First-principles data

the gas-phase reaction Al(CH3CH(CH3)O)(CH3)2 + cyclo[CH2SiH2CH2SiH2] → Al(CH2SiH2CH2SiH2CH3)(CH3CH(CH3)O)(CH3), second reactant: a molecular model of a carbosilane ring of two Si; surface modeled: a low-k organosilicate | ωB97X-D3(BJ) (remark: another of the model's groups binds in the highest saddle, which may lie too low) | activation entropy at 298 K and 1 bar relative to the separated reactants on the singlet surface -213.4 J/(mol K) | ZPE contribution to ΔH‡ relative to the separated reactants on the singlet surface 8.1 kJ/mol
Ga vacancy with added 2 H near the interface of amorphous SiO2 on amorphous InGaZnO4 (model 2), 2.4 Å from interface 1 on the amorphous InGaZnO4 side | r²SCAN (remark: one site in one model; shallow levels aren't counted; the defect moves or rebonds away from this site; includes a wider rearrangement of the stack) | thermodynamically stable charge state with E_F at the valence band maximum of amorphous InGaZnO4 3 e | stable charge state at the CBM of amorphous InGaZnO4 -1 e
N solute at the Σ13 (431)/[-111] symmetrical tilt grain boundary of bcc Mo, most stable solute configuration, Γ = 1/1.01 atoms/nm² | r²SCAN | closest N-Mo separation at the solute atom 2.09 angstrom | net Bader charge of the N solute -1.52 e | atomic volume of the N solute (Voronoi) 10.4 Å3
pristine NiSi(010) in the Pnma setting with b as the smallest lattice parameter, C atom (in C3H5O; bonded to 3 H and C) of reacted EtCOOH (split into C3H5O (on Ni and Si) and OH (on Si)), at a coverage of 0.89/nm² | r2SCAN on r2SCAN+rVV10 geometries (remark: the thin slab distorts; the surface is metastable, as it has a lower form; other products may be lower) | ground-state QTAIM charge of C 0.02 e | Bader atomic charge q(C) in the core-hole final state, hole charge counted -1.10 e | ΔN_Bader of the adsorbate (core-hole state minus ground state, overestimates charge transfer) 0.52
perovskite (CaTiO3)_8 containing 2 substitutional Zr at Ti positions, stress-free P21 structure, one SQS configuration, axes of the pseudocubic cell with a ≤ b ≤ c | PBEsol on r2SCAN+rVV10 geometries (remark: not checked against measurements; functionals give different space groups) | site-averaged aa component of the Ca Born effective charge tensor 2.46 e | ⟨Z*_bb⟩ of Ca 2.43 e | Born effective charge along c averaged over all Ca ions 2.42 e | site-averaged aa component of the Zr Born effective charge tensor 6.39 e | ⟨Z*_bb⟩ of Zr 6.54 e | Born effective charge along c averaged over all Zr ions 5.81 e
methylated amorphous SiO2 (a model of SiOCH), with 2.8 Si-CH3 and 1.4 OH per nm², inhibitor layer of 1,3-dimethylimidazol-2-ylidene (bound by IMe + H* → C5H9N2*), 1.45 nm² cell | rev-vdW-DF2//r2SCAN+rVV10 (remark: r2SCAN+rVV10 missed its lab check on layers' densities and losses; one more molecule would fit; one patch of a glass that a learned potential made; the slab may have a lower form; this layer may not form) | number of molecules per unit area at saturation (until sites run out or further molecules gain over 0.7 eV less than the first) 0.7 molecules per nm²
the reaction 1/2 [RuCl2(CO)3]2(g) + 1/2 Si2H6(g) → Ru(s) + SiCl2(g) + 3 CO(g) + 3/2 H2(g) | optB88-vdW//rev-vdW-DF2 (remark: this method missed its lab check, putting depositions too far uphill) | electronic energy change of the reaction, ΔE 2.95 eV | Gibbs reaction energy at 200 °C, all gases at 1 bar each -0.39 eV | Gibbs reaction energy at 300 °C, all gases at 1 bar each -1.02 eV | Gibbs reaction energy at 400 °C, all gases at 1 bar each -1.65 eV
one Ar atom on free-standing graphene with a six-atom hole (one ring) | transition-state theory on r2SCAN+rVV10 (remark: not checked against measurements; rough, by a factor of ten or more; no tunnelling) | base-10 logarithm of the membrane-crossing rate per opening in s⁻¹ from the gas phase at 1 bar and 25 °C -0.1 | per-pore permeation prefactor as log₁₀(A/s⁻¹), from the free gas at 25 °C and 1 bar 6.2 | base-10 logarithm of the membrane-crossing rate per opening in s⁻¹ from the gas phase at 1 bar and 400 °C 3.6 | per-pore permeation prefactor as log₁₀(A/s⁻¹), from the free gas at 400 °C and 1 bar 6.3
LuSn2 [Cmcm, No. 63], crystal structure from r2SCAN, cell edges c, a, b in order of increasing length | LAK | specific Sharvin conductance, (111) plane 0.518 ×10¹⁵ S/m²
amorphous In2O3, In atom (bonded to 4 O; to 6 O without the defect; 3.09 Å from the defect) at an O vacancy holding two H (charge 0; as two H on metals; the missing O was bonded to 4 In; nearest metals In at 1.8 Å, In at 2.4 Å, In at 2.5 Å, In at 3.1 Å and In at 3.7 Å) | r²SCAN (remark: such values missed their lab check, which had only other elements; a learned potential made the glass) | nuclear quadrupole interaction constant C_Q(¹¹⁵In) 224 MHz | quadrupolar asymmetry 0.62
amorphous Al2O3 with 7.2 OH per 100 Å² of surface, reaction HBpin → B(pin)* + H* (HBpin = pinacolborane), surface cell area 1.11 nm² | ωB97M-V//r2SCAN+rVV10 (remark: not checked against measurements; one patch of a glass that a learned potential made; the product is barely a minimum; the slab has a lower form) | reaction energy with the products still adsorbed, referenced to the separated reactants -0.57 eV
amorphous In-Ga-Zn oxide (In:Ga:Zn = 2:1:1), Zn atom (bonded to 3 O; to 4 O without the defect; 1.80 Å from the defect) at an O vacancy (charge 0; the missing O was bonded to 1 In, 1 Ga and 2 Zn; nearest metals In at 1.5 Å, Ga at 1.8 Å, Zn at 1.8 Å, Zn at 2.8 Å and Ga at 3.7 Å) | r²SCAN (remark: not checked against measurements; a learned potential made the glass; with the core hole its sign may differ) | initial-state Zn 1s core-level binding energy shift relative to the Zn average in the defect-free film 0.39 eV | initial-state Zn 1s core-level shift (CLS) from the same atom's binding energy in the pristine structure 0.82 eV